Simulation summary

Within TPSS, anatase-type ZrO₂ (remark: doubtful: it includes the strain energy of another functional's geometry) is found to have an energy relative to the P3121 phase of -268.3 meV atom⁻¹.
Within rigid-ion Morse (force field), stishovite (SiO₂) in No. 136 is found to have an energy relative to the P3121 phase of 258.9 meV atom⁻¹.